delafossite CuInO2 in R-3m, +1% uniaxial strain along [0001]
functional: GW (G₀W₀@PBEsol)
computed lowest direct bandgap: 1.865 eV

tetragonal YAlN2 in I-42d, No. 122
functional: HSE06 hybrid DFT
computed lowest direct bandgap: 4.139 eV

monoclinic Ba2SrIn2P4 in C2/m, No. 12
functional: PBE0
computed VBM–CBM gap: 1.77 eV

rhombohedral InGa3Te2Se2 in R3m, No. 160
functional: HSE06+D3(BJ)
average volume per atom: 27.1 Å3/atom